- defect chalcopyrite Al2ZnTe4: r²SCAN+rVV10, harmonic single-axis r.m.s. atomic displacement √⟨u²⟩ of Te at T = 298 K (r2SCAN with van der Waals correction) 0.1077 Å
- Ag2BaTlTe4 [I4mm, no. 107]: r²SCAN+rVV10, harmonic single-axis r.m.s. atomic displacement √⟨u²⟩ of Te at T = 298 K (r2SCAN with van der Waals correction) 0.1293 Å
- Mg3CdTe4 [P-4m2]: r²SCAN+rVV10, harmonic single-axis r.m.s. atomic displacement √⟨u²⟩ of Te at T = 298 K (r2SCAN with van der Waals correction) 0.1296 Å
- SnGa2Te [I-42d, no. 122]: r²SCAN+rVV10, harmonic single-axis r.m.s. atomic displacement √⟨u²⟩ of Te at T = 298 K (r2SCAN with van der Waals correction) 0.1082 Å
- defect chalcopyrite Ga2ZnTe4: r²SCAN+rVV10, harmonic single-axis r.m.s. atomic displacement √⟨u²⟩ of Te at T = 298 K (r2SCAN with van der Waals correction) 0.1082 Å
- Ho5PbTe4 [I4/m, no. 87]: r²SCAN+rVV10, harmonic single-axis r.m.s. atomic displacement √⟨u²⟩ of Te at T = 298 K (r2SCAN with van der Waals correction) 0.0935 Å